When interstitial S in TiAlN2 [I41/amd] (S takes a site of N and pushes that atom out, under 1 bar of S2, if no compound forms) is calculated with r2SCAN (remark: not checked against measurements; the small cell strains the interstitial, raising its energy), the common logarithm of the equilibrium S-to-host atom ratio in solid solution at 100 °C is -81.6, the common logarithm of the equilibrium S-to-host atom ratio in solid solution at 400 °C is -47.5 and the common logarithm of the equilibrium S-to-host atom ratio in solid solution at 800 °C is -31.7. When one sulfur atom captured by a single vacancy in aluminum [Fm-3m] (vacancies in equilibrium, under 1 bar each of H2S and H2, if no compound forms) is calculated with r2SCAN+rVV10 on rescaled r2SCAN geometries (remark: not checked against measurements), the common logarithm of the equilibrium S-to-host atom ratio in solid solution at 100 °C is -11.6, the common logarithm of the equilibrium S-to-host atom ratio in solid solution at 400 °C is -6.8 and the common logarithm of the equilibrium S-to-host atom ratio in solid solution at 800 °C is -4.4. When a sulfur interstitial defect (S_i) in trinickel silicide [Pm-3m] (under 1 bar of S2, if no compound forms) is calculated with PBEsol on rescaled r2SCAN geometries (remark: not checked against measurements; the small cell strains the interstitial, raising its energy), the common logarithm of the equilibrium S-to-host atom ratio in solid solution at 100 °C is -47.2, the common logarithm of the equilibrium S-to-host atom ratio in solid solution at 400 °C is -28.2 and the common logarithm of the equilibrium S-to-host atom ratio in solid solution at 800 °C is -19.3.